1. lithium copper germanide (LiCu₂Ge) [Fm-3m], monocrystalline with (111) top facet, current flow in the plane of that facet and normal to [10-1], zero surface specularity: r²SCAN + a Boltzmann size-effect model (remark: not checked against measurements; its bulk resistivity comes from a calculation that missed its lab check) 295 K resistivity of a 5 nm-thick film 16.5 micro-ohm cm, 295 K resistivity of a 10 nm-thick film 11.8 micro-ohm cm, 295 K resistivity of a 20 nm-thick film 9.33 micro-ohm cm
2. wurtzite AlN co-doped with Ca (8.33% of cation sites) and Zr (8.33% of cation sites), stress-free, single Al₄₀Ca₄Zr₄N₄₈ special quasirandom structure, collective polarization reversal through the hexagonal-BN-like intermediate: LDA (remark: not checked against measurements) ferroelectric switching barrier 149.8 meV per formula unit, total energy change on polarization reversal with the dopant configuration frozen 14.1 meV per formula unit, ferroelectric polarization Ps along c, half of the total reversal 2P_s 122.0 μC cm⁻²
3. the gas-phase dissociative electron attachment e⁻ + BHMeCl → BHCl⁻ + CH3: PBE0-D3(BJ)//ωB97X-D3(BJ) (remark: not checked against measurements) thermochemical onset at 0 K 3.90 eV
4. β-Si3N4(0001) with 6.0 NH2 and 6.0 NH per nm², surface N atom (bonded to 2 H and Si, and to Hf of the adsorbate; donating an H bond to N; 0.1 Å above the adsorbate-free surface's top heavy atom; one of 3 alike) beside the adsorbed product of the step Hf-N-H* + AlCl3 → Hf-N-AlCl2* + HCl (earlier: HfCl4 binds at N-H and loses Cl as HCl, then NH3 replaces the grafted group's Cl with NH2, releasing HCl (three times)), coverage 0.67 per nm²: r²SCAN on r²SCAN+rVV10 geometries (remark: the product may have lower forms) ground-state q_Bader(N) -1.63 e, QTAIM charge of N in the presence of the core hole, including the hole's charge -1.41 e, spread of the N 1s initial-state shifts across like atoms (highest minus lowest) 0.41 eV